Q: What does HSEsol give for tetragonal ordered Cs0.5Rb0.5AuI3 (I-4m2)?
A: The magnetic moment is 0.0 μ_B/atom.

Q: What does GGA-PBE give for orthorhombic Na4SiSe2S2 (P2_12_12)?
A: The magnetic moment is 0.0 μ_B/atom.

Task: estimate the r2SCAN+rVV10 result for TlBiXeO2 (Cmcm).
Answer: magnetic moment 0.0 μ_B/atom

Task: estimate the r2SCAN+U result for triclinic vanadium trichloride (P-1).
Answer: magnetic moment 0.0 μ_B/atom